DFT (PBE) gives Pb2TiRuO6 (space group Pmm2) (under biaxial strain of +1.6% in the (001) plane) a d_max from Pb to its first coordination shell of 3.125 angstrom and an out-of-plane strain normal to (001) of -1.662 %.
DFT (PBEsol) gives BaPbTi2O6 (space group Pm) (-1% biaxial strain in the (001) plane) a d_max from Pb to its first coordination shell of 2.632 angstrom and an out-of-plane strain normal to (001) of 0.692 %.
DFT (PBE) gives Pb3SnS2Se2 (space group Pmmm) (-2% [100] uniaxial strain) a d_max from Pb to its first coordination shell of 3.071 angstrom and a ⟨ε⊥⟩ of 0.610 %.
DFT (r2SCAN) predicts that Pb3CdSn2S6 (space group Cmmm) has a d_max from Pb to its first coordination shell of 3.216 angstrom.
DFT (r2SCAN) gives KScPb2O6 (space group Amm2) a d_max from Pb to its first coordination shell of 2.256 angstrom.
DFT (PBE) predicts that ScPb2TaO6 (space group Amm2) (under biaxial strain of +2% in the (001) plane) has a d_max from Pb to its first coordination shell of 2.489 angstrom and an out-of-plane strain normal to (001) of -1.397 %.
rev-vdW-DF2 predicts that Pb2SiC (space group Pmm2) (-2.4% [001] uniaxial strain) has a d_max from Pb to its first coordination shell of 3.180 angstrom and a ⟨ε⊥⟩ of 0.707 %.
DFT (PBE) gives PbBi (space group C2/m) (-0.8% biaxial strain in the (001) plane) a d_max from Pb to its first coordination shell of 3.400 angstrom and an out-of-plane strain normal to (001) of 1.733 %.
DFT (r2SCAN) predicts that cotunnite (lead dichloride) (under biaxial strain of +3% in the (001) plane) has a d_max from Pb to its first coordination shell of 3.214 angstrom and an out-of-plane strain normal to (001) of -2.582 %.
DFT (PBE) predicts that Pb2SSe (space group P2_1/m) (+2.4% [001] uniaxial strain) has a d_max from Pb to its first coordination shell of 3.137 angstrom and a ⟨ε⊥⟩ of -0.775 %.
DFT (PBE) predicts that BaSr3Pb4 (space group Cm) (under biaxial strain of +0.5% in the (001) plane) has a d_max from Pb to its first coordination shell of 3.865 angstrom and an out-of-plane strain normal to (001) of -0.281 %.
DFT (PBE) predicts that Pt4PbBi2Sb (space group Pmm2) (under biaxial strain of +3% in the (001) plane) has a d_max from Pb to its first coordination shell of 2.940 angstrom and an out-of-plane strain normal to (001) of -3.539 %.
DFT (r2SCAN) predicts that SnPbGe2 (space group Pmn2_1) (under biaxial strain of -1% in the (001) plane) has a d_max from Pb to its first coordination shell of 2.733 angstrom and an out-of-plane strain normal to (001) of 0.917 %.
DFT (PBEsol) predicts that AuHgPbP2 (space group Cm) (-1.2% uniaxial strain along [001]) has a d_max from Pb to its first coordination shell of 3.654 angstrom and a ⟨ε⊥⟩ of 0.289 %.
DFT (PBE) gives AuCuCd2Pb2 (space group F222) (+3% [001] uniaxial strain) a d_max from Pb to its first coordination shell of 3.854 angstrom.
DFT (PBEsol) gives Pb3S2Se (space group Immm) (+0.75% [100] uniaxial strain) a d_max from Pb to its first coordination shell of 3.043 angstrom and a ⟨ε⊥⟩ of -0.242 %.